Simulation summary

With HSE06-D3(BJ)//r2SCAN+rVV10, we obtain for a neutral Te atom on Si's site in clean Si(001)-2×1, with its top layer of P (2.36 nm² cell) (remark: r2SCAN+rVV10 missed its lab check; its electronic state is in doubt) a segregation energy to the 3rd atomic layer from the 9th, between the dimer rows (negative = energetically favored) of -0.32 eV and an energy change on moving the atom from the ninth to the fourth layer, beneath a dimer row of -0.05 eV.